Task: estimate the PBEsol result for the (010) surface of Ba2Ag (Pnma) (9.5 Å film).
Answer: work function 2.50 eV

Task: estimate the RS-DDH result for Ge substituting for O in rhombohedral BaTiO3 (R3m) (1 in 21).
Answer: calculated widest gap near the Fermi level 2.102 eV, calculated gap between filled and empty levels 2.102 eV, net spin moment of the cell 2 μB and largest spin moment on one atom 0.708 μB
Measurements on BaTiO3 (P4mm) find a band gap of 3.3 eV (n-type).

Task: estimate the r2SCAN result for the (100) surface of Mg2Pd (I4/mcm) (9.5 Å film).
Answer: density of states within about 0.2 eV of the Fermi level 0.398 states/eV per atom

Q: What does r2SCAN give for neutral antisite Si on the Au sublattice (Si$_{Au}$) (4-fold site) in Au$_{2}$GdSi$_{2}$ (P4/nmm, #129) (30-atom cell, from the pure elements) (remark: doubtful: it includes the strain energy of another functional's geometry)?
A: The defect formation energy is 1.30 eV.

Task: estimate the r2SCAN result for Au$_{2}$GaLaSn (P4/nmm, #129).
Answer: energy of formation -0.73 eV/atom

Task: estimate the PBEsol result for a neutral missing O atom (V$_{O}$) (site 3 of 3) in CO$_{5}$Sc$_{5}$ (C2/m, #12) (33-atom cell).
Answer: density of states within about 0.4 eV of the Fermi level 0.204 states/eV per atom

Task: estimate the PBEsol result for CoNi$_{2}$PtRh$_{4}$ (Cm, #8).
Answer: calculated band gap 0.00 eV

Q: What does vdW-DF3-opt2 give for Nb$_{4}$S$_{7}$Te (P3m1, #156) (remark: doubtful: it includes the strain energy of another functional's geometry)?
A: The energy of mixing from NbTe2 and NbS2 in the P-3m1 structure is 6.853 meV/atom.